DFT results

Formula	System	Theory	Remark	a-axis lattice constant [Å]
Mg+Si co-substituted GaN in the zinc blende structure (cation site fractions: Mg 8.33%, Si 8.33%)	stress-free, one quasi-random Ga40Mg4Si4N48 cell	GGA-PBEsol	not checked against measurements	4.485